{"compound": "B5P2As2Sb", "space_group": "Imm2", "system": "Hg_B defect (next to 2 As and 2 Sb), 1 in every 25 substituted", "method": "DFT-PBEsol", "substitution energy [eV]": 3.15}
{"compound": "Bi2Sr2O5", "space_group": "P21/m", "system": "Zn_Bi defect (site 2 of 2), 1 in every 8 substituted", "method": "DFT-r2SCAN", "substitution energy [eV]": 1.42}
{"compound": "X1-Lu2SiO5", "system": "Ge_Si defect, 1 in every 4 substituted", "method": "r²SCAN+rVV10", "substitution energy [eV]": 3.75}
{"compound": "Pd2NpSi2", "space_group": "I4/mmm", "system": "Zn_Si defect, 1 in every 10 substituted", "method": "DFT-PBEsol", "remark": "not the ground state", "substitution energy [eV]": 1.28}
{"compound": "Al2BiLaO6", "space_group": "R3", "system": "Sn_Bi defect, 1 in every 4 substituted", "method": "DFT-r2SCAN", "substitution energy [eV]": 0.69}
{"compound": "GaCoMo", "space_group": "F-43m", "system": "Re_Mo defect, 1 in every 8 substituted", "method": "BLYP", "remark": "doubtful: it includes the strain energy of another functional's geometry", "substitution energy [eV]": 0.80}
{"compound": "Nb2S", "space_group": "C2/m", "system": "Se_S defect (site 1 of 2), 1 in every 12 substituted", "method": "DFT-HSE06", "remark": "doubtful: it includes the strain energy of another functional's geometry", "substitution energy [eV]": 0.49}
{"compound": "InZn3Ca2", "space_group": "Cm", "system": "Ga_In defect, 1 in every 4 substituted", "method": "optB88-vdW", "remark": "doubtful: it includes the strain energy of another functional's geometry", "substitution energy [eV]": -0.25}
{"compound": "Sn2Ge4SeTe5", "space_group": "P3m1", "system": "Ag substituting for Sn (3-fold site), 1 in 6", "method": "WC", "remark": "doubtful: it includes the strain energy of another functional's geometry", "substitution energy [eV]": 0.84}
{"compound": "Pd3La2MgAs4", "space_group": "P-4m2", "system": "Ca_Mg defect, 1 in every 4 substituted", "method": "MACE-MPA-0 (machine-learned potential)", "substitution energy [eV]": -0.35}
{"compound": "SnGe8C", "space_group": "Cm", "system": "In substituting for Ge (site 4 of 8), 1 in 24", "method": "AM05", "remark": "doubtful: it includes the strain energy of another functional's geometry", "substitution energy [eV]": 0.68}
{"compound": "Ti4Si2CN", "space_group": "P-3m1", "system": "Al substituting for Si, 1 in 8", "method": "DFT-r2SCAN", "substitution energy [eV]": 0.16}
{"compound": "ordered Sn0.375Ge0.375Si0.25", "space_group": "Pm", "system": "In_Sn defect (next to 1 Ge, 1 Si and 2 Sn), 1 in every 12 substituted", "method": "DFT-HSE06", "remark": "doubtful: it includes the strain energy of another functional's geometry", "substitution energy [eV]": 0.16}
{"compound": "CuAu-I-type MnPt", "system": "Ni_Mn defect, 1 in every 16 substituted", "method": "DFT-HSE06", "substitution energy [eV]": 0.99}
{"compound": "InAsS", "space_group": "P21/m", "system": "Si substituting for As, 1 in 8", "method": "DFT-HSE06", "remark": "doubtful", "substitution energy [eV]": 0.71}
{"compound": "cubic CdTe", "system": "Hf_Cd defect, 1 in every 16 substituted", "method": "r²SCAN+rVV10", "remark": "doubtful", "substitution energy [eV]": 1.55}
{"compound": "monoclinic VInO4", "space_group": "C2/m", "system": "Mn_In defect (site 2 of 2), 1 in every 4 substituted", "method": "optB88-vdW", "remark": "doubtful: it includes the strain energy of another functional's geometry", "substitution energy [eV]": 0.00}
{"compound": "B2 InPd", "system": "W_In defect, 1 in every 16 substituted", "method": "rev-vdW-DF2", "remark": "doubtful: it includes the strain energy of another functional's geometry", "substitution energy [eV]": 2.86}
{"compound": "LaScAl2", "space_group": "Fm-3m", "system": "Y substituting for Sc, 1 in 8", "method": "r²SCAN+rVV10", "substitution energy [eV]": -0.06}
{"compound": "ordered Cs0.5Rb0.5NaS", "space_group": "P4mm", "system": "Li_Na defect, 1 in every 8 substituted", "method": "DFT (LDA)", "remark": "doubtful: it includes the strain energy of another functional's geometry", "substitution energy [eV]": -0.25}
{"compound": "Al5PdY", "space_group": "P4/mmm", "system": "In_Pd defect, 1 in every 4 substituted", "method": "DFT-PBEsol", "substitution energy [eV]": 3.98}
{"compound": "AlIn3N3P", "space_group": "P3m1", "system": "O_N defect (next to 1 Al), 1 in every 12 substituted", "method": "SevenNet-0 (machine-learned potential)", "substitution energy [eV]": -2.66}
{"compound": "Ta2Mo2Se5Te3", "space_group": "P3m1", "system": "I substituting for Te (site 1 of 3), 1 in 9", "method": "MACE-MPA-0 (machine-learned potential)", "remark": "doubtful: it includes the strain energy of another functional's geometry", "substitution energy [eV]": 0.03}
{"compound": "Hg3Se2Te", "space_group": "Pmm2", "system": "In_Hg defect (site 4 of 4), 1 in every 12 substituted", "method": "mBEEF", "remark": "doubtful", "substitution energy [eV]": -0.55}